First-principles data

CoMn (#221) by PBE → density 8.144 g/cm³, mean distance to the nearest neighbour 2.471 Å, lattice constant a 2.853 Å, mean distance from the Mn site to its 8 nearest neighbours 2.471 Å
InGaAl₂N₄ (#6) by PBE → density 5.007 g/cm³, mean distance to the nearest neighbour 1.939 Å, lattice constant a 5.641 Å, lattice constant b 3.245 Å, lattice constant c 5.659 Å, β of the conventional cell 109.5 °
Cu (copper) by PBEsol (remark: doubtful) → density 9.295 g/cm³; vs experiment: density = 8.9 g/cm³ (fcc)
Li₂TeO₄ (lithium tellurate) (#63) by PBEsol → density 4.113 g/cm³, mean distance to the nearest neighbour 1.883 Å, lattice constant a 5.884 Å, lattice constant b 8.947 Å, lattice constant c 6.304 Å, mean distance from the Te site to its 4 nearest neighbours 1.841 Å; vs experiment: Li2TeO4 (tetragonal, distorted inverse spinel, P4122): density = 4.48 g/cm³ (measured density)